DFT results

## Ni3GeSi in P-6m2, (11-20) surface, 7.6 Å thin film
r²SCAN+rVV10 results
WF: 5.0 eV

## GeSb2SeTe3 in Pm, sheet, 2 layers
rev-vdW-DF2 results
remark: doubtful
WF: 5.5 eV